transition-state theory on optB88-vdW//r2SCAN+rVV10 predicts that the reaction HfCp(NMe2)3 → Hf(C5H5)(NMe2)2* + NMe2* (HfCp(NMe2)3 = (cyclopentadienyl)tris(dimethylamido)hafnium) at a full inhibitor layer of butyl(dimethylamino)dimethylsilane (bound by SiMe2(nBu)(NMe2) → SiC8H20N* + ½ H2; 1.9 per nm²) on clean (0001) facet of Ru (at a gas pressure of 10 Pa, in a 1.57 nm² simulation cell) (remark: not checked against measurements; a product has no bond to the surface, and might desorb; other bonds change too; the inhibitors move aside, over an unknown barrier; the product can fall back, so it assumes a further step that takes 1 s; with estimated vibrations) has a base-10 logarithm of the per-site net rate in s⁻¹ at 150 °C, assuming no competing reactions of -25.4, a base-10 logarithm of the per-site net rate in s⁻¹ at 250 °C, assuming no competing reactions of -22.0 and a base-10 logarithm of the per-site net rate in s⁻¹ at 350 °C, assuming no competing reactions of -21.2.

transition-state theory on HSE06-D3(BJ)//r2SCAN+rVV10 gives the reaction O-H* + Ru(acac)2(CO)2 → O-Ru(acac)(CO)2* + Hacac (Ru(acac)2(CO)2 = bis(acetylacetonato)dicarbonylruthenium) at a full inhibitor layer of (dimethylamino)trimethylsilane (bound by SiMe3(NMe2) + H* → SiC3H9* + C2H7N; 2.8 per nm²), less one molecule per cell, on a-SiO<sub>2</sub> slab with 4.1 surface OH per nm² (at a gas pressure of 10 Pa, in a 1.45 nm² simulation cell) (remark: not checked against measurements; crowded by its periodic images; from a constrained structure, not a true saddle; one patch of a glass that a learned potential made; the slab has a lower form; the top may be a constrained point on the way into the layer; with estimated vibrations) a base-10 logarithm of the per-site net rate in s⁻¹ at 150 °C, assuming no competing reactions of -7.8, a base-10 logarithm of the per-site net rate in s⁻¹ at 250 °C, assuming no competing reactions of -7.0 and a base-10 logarithm of the per-site net rate in s⁻¹ at 350 °C, assuming no competing reactions of -6.5.

transition-state theory on r2SCAN+rVV10 predicts that the reaction MoF6 → MoF4* + F* + F* at a full inhibitor layer of acetic acid (bound by AcOH → C2H3O* + O* + ½ H2; 3.9 per nm²) on clean (110) facet of Mo (at a gas pressure of 10 Pa, in a 1.54 nm² simulation cell) (remark: not checked against measurements; the adsorbed precursor is ionized, so this holds only at about one per cell; the product can fall back, so it assumes a further step that takes 1 s; with estimated vibrations) has a base-10 logarithm of the per-site net rate in s⁻¹ at 250 °C, assuming no competing reactions of 4.2, a base-10 logarithm of the per-site net rate in s⁻¹ at 400 °C, assuming no competing reactions of 3.0 and a base-10 logarithm of the per-site net rate in s⁻¹ at 550 °C, assuming no competing reactions of 0.3.

transition-state theory on optB88-vdW//r2SCAN+rVV10 predicts that the reaction Ru(tmm)(CO)3 → Ru(tmm)(CO)2* + CO* (Ru(tmm)(CO)3 = tricarbonyl(trimethylenemethane)ruthenium) at a full inhibitor layer of pivalic acid (bound by tBuCOOH → C5H9O2* + ½ H2; 3.4 per nm²) on bare Cu(111) (1.48 nm² cell, gas at 10 Pa) (remark: not checked against measurements; an unconfirmed saddle; the inhibitors move aside, over an unknown barrier; the product can fall back, so it assumes a further step that takes 1 s; with estimated vibrations) has a base-10 logarithm of the per-site net rate in s⁻¹ at 150 °C, assuming no competing reactions of -28.6.

transition-state theory on optB88-vdW//r2SCAN+rVV10 predicts that the reaction MoO2Cl2 → MoO2Cl* + Cl* at a full inhibitor layer of acetylacetone (enol) (bound by Hacac + OH* → C5H7O2* + H2O; 2.8 per nm²) on wurtzite CoO(0001) with 5.7 bridging OH per nm² (a model of cobalt's native oxide) (1.40 nm² cell, gas at 10 Pa) (remark: not checked against measurements; a lower path may exist; from a constrained structure, not a true saddle; its electronic state is in doubt; the product can fall back, so it assumes a further step that takes 1 s; the top may be a constrained point on the way into the layer; this method nearly closes the oxide's gap; with estimated vibrations) has a base-10 logarithm of the per-site net rate in s⁻¹ at 250 °C, assuming no competing reactions of -4.2, a base-10 logarithm of the per-site net rate in s⁻¹ at 400 °C, assuming no competing reactions of -2.6 and a base-10 logarithm of the per-site net rate in s⁻¹ at 550 °C, assuming no competing reactions of -2.0.

transition-state theory on r2SCAN+rVV10 gives the reaction O-H* + HfCpCl3 → O-Hf(C5H5)Cl2* + HCl (HfCpCl3 = trichloro(cyclopentadienyl)hafnium) on disordered RuO2 layer on Ru(0001), with 3.8 OH per nm² (a model of ruthenium's native oxide) (1.57 nm² cell, gas at 10 Pa) (remark: this method missed its lab check on sticking probabilities; a higher saddle may lie on the way; a structure isn't fully relaxed; includes a change of the surface's moments; one patch of a glass that a learned potential made; other bonds change too; with estimated vibrations) a base-10 logarithm of the per-site net rate in s⁻¹ at 150 °C, assuming no competing reactions of -5.7, a base-10 logarithm of the per-site net rate in s⁻¹ at 250 °C, assuming no competing reactions of -2.1, a base-10 logarithm of the per-site net rate in s⁻¹ at 350 °C, assuming no competing reactions of 0.4 and a base-10 logarithm of the per-site net rate in s⁻¹ at 450 °C, assuming no competing reactions of 2.1.

transition-state theory on r2SCAN+rVV10 gives the reaction O-H* + Hf(OiPr)4 → O-Hf(OiPr)3* + iPrOH (Hf(OiPr)4 = tetraisopropoxohafnium) at a full inhibitor layer of bis(dimethylamino)dimethylsilane (bound by SiMe2(NMe2)2 + H* → SiC4H12N* + C2H7N; 1.7 per nm²) on a-HfO<sub>2</sub> slab with 6.7 surface OH per nm² (at a gas pressure of 10 Pa, in a 1.19 nm² simulation cell) (remark: not checked against measurements; a surface atom is drawn up, over an unknown barrier; crowded by its periodic images; from a constrained structure, not a true saddle; one patch of a glass that a learned potential made; the top may be a constrained point on the way into the layer; with estimated vibrations) a base-10 logarithm of the per-site net rate in s⁻¹ at 150 °C, assuming no competing reactions of -9.2, a base-10 logarithm of the per-site net rate in s⁻¹ at 250 °C, assuming no competing reactions of -8.4 and a base-10 logarithm of the per-site net rate in s⁻¹ at 350 °C, assuming no competing reactions of -7.8.

transition-state theory on r2SCAN+rVV10 predicts that the reaction Mo(cht)(CO)3 → C10H7MoO3* + H* (by C-H scission, on the surface's metal atoms; Mo(cht)(CO)3 = tricarbonyl(cycloheptatriene)molybdenum) at a full inhibitor layer of bis(dimethylamino)dimethylsilane (bound by SiMe2(NMe2)2 → SiC4H12N* + C2H6N*; 1.1 per nm²), less one molecule per cell, on bare TiN(100) (1.78 nm² cell, gas at 10 Pa) (remark: not checked against measurements; assumes that the H is carried off; with estimated vibrations) has a base-10 logarithm of the per-site net rate in s⁻¹ at 150 °C, assuming no competing reactions of -3.5, a base-10 logarithm of the per-site net rate in s⁻¹ at 250 °C, assuming no competing reactions of -0.4 and a base-10 logarithm of the per-site net rate in s⁻¹ at 350 °C, assuming no competing reactions of 1.8.

transition-state theory on rev-vdW-DF2//r2SCAN+rVV10 predicts that the reaction Ru(tmm)(CO)3 → Ru(tmm)(CO)2* + CO* (Ru(tmm)(CO)3 = tricarbonyl(trimethylenemethane)ruthenium) at a full inhibitor layer of pyridine (bound by pyridine → C5H4N* + ½ H2; 4.2 per nm²) on clean (111) facet of Pt (at a gas pressure of 10 Pa, in a 1.67 nm² simulation cell) (remark: not checked against measurements; an unconfirmed saddle; with estimated vibrations) has a base-10 logarithm of the per-site net rate in s⁻¹ at 150 °C, assuming no competing reactions of -20.6, a base-10 logarithm of the per-site net rate in s⁻¹ at 250 °C, assuming no competing reactions of -17.1 and a base-10 logarithm of the per-site net rate in s⁻¹ at 350 °C, assuming no competing reactions of -14.6.

transition-state theory on HSE06-D3(BJ)//r2SCAN+rVV10 gives the reaction [C5H5N]* + Ru(tmm)(CO)3 → [C5H5N]Ru(tmm)(CO)2* + CO (Ru(tmm)(CO)3 = tricarbonyl(trimethylenemethane)ruthenium) at a full inhibitor layer of pyridine (bound by pyridine → C5H4N* + H*; 2.0 per nm²), less one molecule per cell, on amorphous MoO3 with 4.1 OH per nm² (a model of molybdenum's native oxide) (1.46 nm² cell, gas at 10 Pa) (remark: not checked against measurements; a structure isn't fully relaxed; from a constrained structure, not a true saddle; one patch of a glass that a learned potential made; with estimated vibrations) a base-10 logarithm of the per-site net rate in s⁻¹ at 150 °C, assuming no competing reactions of -21.4, a base-10 logarithm of the per-site net rate in s⁻¹ at 250 °C, assuming no competing reactions of -17.4 and a base-10 logarithm of the per-site net rate in s⁻¹ at 350 °C, assuming no competing reactions of -14.7.

transition-state theory on HSE06-D3(BJ)//r2SCAN+rVV10 gives the reaction Ru(dmpd)* + H2 → RuH* + Hdmpd on amorphous Si3N4 with 4.3 NH2 and 4.3 NH per nm², carrying the product of N-H* + Ru(dmpd)2 → N-Ru(dmpd)* + Hdmpd (at a gas pressure of 10 Pa, in a 1.16 nm² simulation cell) (remark: not checked against measurements; a spin crossing wasn't calculated; its edge-sharing tetrahedra may be unusually reactive; one patch of a glass that a learned potential made; the precursor's own reaction is doubtful; the product can fall back, so it assumes a further step that takes 1 s; the saddle covers only part of the step; the slab has a lower form) a base-10 logarithm of the per-site net rate in s⁻¹ at 150 °C, assuming no competing reactions of -15.5, a base-10 logarithm of the per-site net rate in s⁻¹ at 250 °C, assuming no competing reactions of -12.3, a base-10 logarithm of the per-site net rate in s⁻¹ at 350 °C, assuming no competing reactions of -8.7 and a base-10 logarithm of the per-site net rate in s⁻¹ at 450 °C, assuming no competing reactions of -6.2.

transition-state theory on r2SCAN+rVV10 predicts that the reaction Mo(PhEt)2 → Mo(PhEt)* + PhEt* (Mo(PhEt)2 = bis(ethylbenzene)molybdenum) on clean (0001) facet of Co (at a gas pressure of 10 Pa, in a 1.47 nm² simulation cell) (remark: this method missed its lab check on sticking probabilities; a structure isn't fully relaxed; crowded by its periodic images; from a constrained structure, not a true saddle; the adsorbed molecule has a nearly broken bond; with estimated vibrations) has a base-10 logarithm of the per-site net rate in s⁻¹ at 150 °C, assuming no competing reactions of 4.2, a base-10 logarithm of the per-site net rate in s⁻¹ at 250 °C, assuming no competing reactions of 4.1, a base-10 logarithm of the per-site net rate in s⁻¹ at 350 °C, assuming no competing reactions of 4.1 and a base-10 logarithm of the per-site net rate in s⁻¹ at 450 °C, assuming no competing reactions of 4.0.